## decomposition of adsorbed CH3NH to adsorbed CH3 and adsorbed NH on the Mo(321) surface
harmonic transition-state theory on r2SCAN+rVV10//rev-vdW-DF2 results
remark: the same calculation in rev-vdW-DF2 missed its lab check on barriers
log10 of the forward rate constant in s⁻¹ at 200 °C: -2.6
log10 of the forward rate constant in s⁻¹ at 300 °C: 0.2
log10 of the forward rate constant in s⁻¹ at 400 °C: 2.2
log10(k_rev/s⁻¹) at 300 °C, per site at unit coverages: -10.7